| Crystal | Symmetry | Method | Theoretical band gap E_g [eV] |
|---|---|---|---|
| Ta₃Nb₃C₅N | C2, No. 5 | r²SCAN | 0.00 |